compound; space group; system; method; remark; equilibrium activation energy of diffusion by Mo vacancies, from its most stable site (Mo-rich) [eV]; equilibrium activation energy of diffusion by C vacancies, from its most stable site (Mo-rich) [eV]; equilibrium activation energy of diffusion by Mo vacancies, from its most stable site (C-rich) [eV]; equilibrium activation energy of diffusion by C vacancies, from its most stable site (C-rich) [eV]
MoC; P-6m2; dissolved Sn, rich limits set by the pure elements or spontaneous vacancies, ignoring other compounds; r2SCAN; "this method missed its lab check; this route is in doubt"; 8.58; 6.91; 8.15; 8.19